DFT results

NiCoFe2 (space group P4mm, tetragonal)
functional: GGA-PBEsol
density of states within about 0.4 eV of the Fermi level: 1.076 states/eV per atom
spin polarisation near the Fermi level: -66.63 %
largest spin moment on one atom: 2.695 μB

NbSTe (space group P-6m2, hexagonal), P-6m2 configuration, 30% heteroatomic pairs
functional: r²SCAN
remark: doubtful
density of states within about 0.4 eV of the Fermi level: 0.831 states/eV per atom

Ti4S2Se3Te3 (space group P3m1, trigonal)
functional: GGA-PBE
density of states within about 0.4 eV of the Fermi level: 0.577 states/eV per atom

VTaTi2Se8 (space group Cmm2, orthorhombic)
functional: GGA-PBEsol
density of states within about 0.4 eV of the Fermi level: 0.511 states/eV per atom
spin polarisation near the Fermi level: 34.22 %

Nb5Ti3C4 (space group P3m1, trigonal)
functional: GGA-PBE
density of states within about 0.4 eV of the Fermi level: 0.678 states/eV per atom

TaVO4 (space group Pmmm)
functional: r²SCAN
density of states within about 0.4 eV of the Fermi level: 0.332 states/eV per atom
spin polarisation near the Fermi level: 74.14 %
largest spin moment on one atom: 1.814 μB

Si2CGe (space group P3m1), -2.25% uniaxial strain along [0001]
functional: GGA-PBE
density of states within about 0.4 eV of the Fermi level: 0.155 states/eV per atom
energy relative to the unstrained cell: 4.796 meV/atom
uniaxial stress, positive in tension: -4.809 GPa

ZnSnTe2 (space group I4/mcm, tetragonal)
functional: GGA-PBE
density of states within about 0.4 eV of the Fermi level: 0.461 states/eV per atom

MoNbV2O8 (space group Cmmm, orthorhombic)
functional: GGA-PBE
density of states within about 0.4 eV of the Fermi level: 0.456 states/eV per atom
spin polarisation near the Fermi level: 54.68 %
largest spin moment on one atom: 1.500 μB

Hf4Zr3C3N4 (space group I4mm)
functional: GGA-PBE
density of states within about 0.4 eV of the Fermi level: 0.237 states/eV per atom

NiCo2RuSi8 (space group P2/m, monoclinic), +1% equibiaxial strain in (001), other strain components zero
functional: GGA-PBE
remark: doubtful: the average over energy may be far from the value at the Fermi level itself, and can even change the other way
density of states within about 0.4 eV of the Fermi level: 0.354 states/eV per atom

NiPtFeMn (space group Pmmm, orthorhombic), (001) in-plane biaxial strain of -0.8%
functional: GGA-PBEsol
density of states within about 0.4 eV of the Fermi level: 0.914 states/eV per atom
largest spin moment on one atom: 3.066 μB
energy relative to the unstrained cell: 1.369 meV/atom
mean in-plane stress, positive in tension: -2.287 GPa

o-RuZrP, uniaxial [001] strain of -1%
functional: GGA-PBEsol
density of states within about 0.4 eV of the Fermi level: 0.536 states/eV per atom
energy relative to the unstrained cell: 1.341 meV/atom
uniaxial stress, positive in tension: -3.005 GPa

ZrCr2MoN4 (space group P3m1), P3m1 order with 6% unlike pairs
functional: DFT-LDA
density of states within about 0.4 eV of the Fermi level: 0.589 states/eV per atom
energy relative to the P3m1 order with 12% unlike pairs: 8.358 meV/atom

InBiH6 (space group I4/mmm, tetragonal)
functional: r²SCAN
density of states within about 0.4 eV of the Fermi level: 0.103 states/eV per atom

Ge3Si5C4 (space group Pm, monoclinic), under an applied pressure of 5 GPa
functional: GGA-PBE
density of states within about 0.4 eV of the Fermi level: 0.177 states/eV per atom